Simulation summary

- Ca2Pt3GaAl4 (P-4m2): r2SCAN meta-GGA average partial charge on calcium by Bader partitioning 1.43 e, average partial charge on platinum by Bader partitioning -2.96 e, average partial charge on gallium by Bader partitioning -0.87 e, average partial charge on aluminum by Bader partitioning 1.73 e